First-principles data

intermetallic Zr2CoNi9 (No. 123), neutral vacant Co site (Va_Co), 48 atoms per supercell
functional: r²SCAN
density of states within about 0.4 eV of the Fermi level: 0.585 states/eV per atom
spin polarisation near the Fermi level: -64.31 %
net spin moment of the cell: 15.73 μB
largest spin moment on one atom: 2.249 μB

intermetallic Ta3Mo (No. 139), neutral vacant Ta site (Va_Ta) (site 3 of 3), 32 atoms per supercell
functional: r²SCAN
density of states within about 0.4 eV of the Fermi level: 1.028 states/eV per atom

V2S (P4/nmm), neutral S vacancy, 24-atom cell
functional: r2SCAN+D3(BJ)
density of states within about 0.4 eV of the Fermi level: 0.714 states/eV per atom

intermetallic Hf6NiPd5Ga6 (No. 143), widely separated impurity pair
functional: TM
density of states within about 0.4 eV of the Fermi level: 0.430 states/eV per atom